Calculated properties

* Sn2GeC (space group P-4m2): vdW-DF2 DOS within ~0.2 eV of EF 0.252 states/eV per atom, ⟨vF⟩ 3.867 10⁵ m/s, Hill-averaged shear modulus GH 26.40 GPa, Young's modulus (Voigt–Reuss–Hill average) 66.11 GPa, c11 77.28 GPa, c12 30.89 GPa
* GaIn2BN4 (space group Pm): DFT (PBEsol) harmonic mean of the directional hole effective masses 0.264 m_e
* Cd3SeTe2 (space group Cm), -1% uniaxial strain along [001]: DFT (PBE) harmonic mean of the directional hole effective masses 0.152 m_e
* InCdS2Br (space group C2/m): DFT (r2SCAN) mean distance d_avg of the 5 nearest atoms from the In site 2.636 angstrom
* cubic CsGeI3: DFT (PBEsol) (remark: doubtful: the gap is so narrow that the bands may be inverted) me* 0.06 m_e
* FeNi3 (space group Pmmn), ε_biax = +3% in the (001) plane: EAM (force field) E(ε) − E(0) 19.47 meV per atom, average in-plane stress (tensile positive) 8.774 GPa
* zinc-blende CdTe (space group F-43m), ε_[111] = -4.5%, uniaxial: GW (G0W0@LDA) (remark: doubtful: a single step from semilocal orbitals may not be sound here) calculated electronic band gap 0.79 eV; vs experiment: unstrained CdTe (F-43m): band gap 1.44 eV (298 K)
* SnSi5C6 (space group P3m1): PBE+D3 (remark: doubtful: it includes the strain energy of another functional's geometry) formation energy per atom 0.04 eV/atom
* MgCd5S2Se4 (space group P3m1): PBE+D3 atomic volume 26.8 Å3/atom
* ordered Ga0.6Al0.4P (space group Cm), ε_[100] = -3%, uniaxial: SevenNet-0 (machine-learned potential) E(ε) − E(0) 5.422 meV per atom, tension-positive uniaxial stress -2.816 GPa
* Al5Cu2Ni2Ir (space group Cm): DFT (PBE) formation energy per atom -0.49 eV/atom
* ZnCaCl4 (space group P2/m): DFT-LDA (remark: doubtful) harmonic mean of the directional hole effective masses 1.850 m_e
* Al3Fe (space group Pm-3m), -3.6% biaxial strain in the (110) plane: rev-vdW-DF2 (remark: doubtful) DOS within ~0.2 eV of EF 0.713 states/eV per atom, ⟨vF⟩ 3.630 10⁵ m/s, E(ε) − E(0) 29.77 meV per atom, average in-plane stress (tensile positive) -9.961 GPa
* MnSeO4 (space group Cmcm): hybrid DFT (HSE06) (remark: not the ground state) calculated electronic band gap 2.40 eV
* TaTiSr2O6 (space group P4/mmm): DFT (r2SCAN) atomic volume 12.6 Å3/atom
* MnZnO2 (space group P3m1), +0.8% uniaxial strain along [1-100]: rigid-ion Morse (force field) (remark: not the ground state) E(ε) − E(0) 0.186 meV per atom, tension-positive uniaxial stress 0.584 GPa
* H2ZnO2, sheet, +2% biaxial strain in its plane: DFT (PBEsol) electron affinity 1.58 eV
* ZnCd2S2Se (space group Imm2), ε_biax = -0.8% in the (010) plane: DFT (PBEsol) calculated smallest valence-to-conduction band gap at the same k-point 0.885 eV
* Sn4SSeTe2 (space group P2/m), -3% biaxial strain in the (001) plane: DFT (PBE) lattice parameter a 7.299 angstrom, b lattice parameter 4.231 angstrom, length of lattice vector c 7.754 angstrom, mass density 6.150 g/cm3, nearest-neighbor distance averaged over all atoms 2.998 angstrom, shortest bond length from Sn to its first coordination sphere 2.939 angstrom
* ordered In0.5Al0.5N (space group P3m1), ε_biax = +1% in the (0001) plane: r2SCAN+D3(BJ) atomic volume 13.0 Å3/atom
* rock-salt LiCl: hybrid DFT (HSE06) calculated electronic band gap 7.59 eV; vs experiment: band gap 9.4 eV (rock salt, mostly low-temperature values)
* BaSrTiSnO6 (space group F-43m), on the lattice of BaSrZrSnO6: DFT (PBEsol) nearest-neighbor distance averaged over all atoms 2.204 angstrom, mean distance d_avg of the 6 nearest atoms from the Ti site 2.011 angstrom
* InFe3O6 (space group R3): DFT (PBEsol) (remark: doubtful: it includes the strain energy of another functional's geometry) formation energy per atom -1.31 eV/atom
* BiPbSbTe4 (space group I-4m2): rSCAN (remark: doubtful: it includes the strain energy of another functional's geometry) formation energy per atom -0.15 eV/atom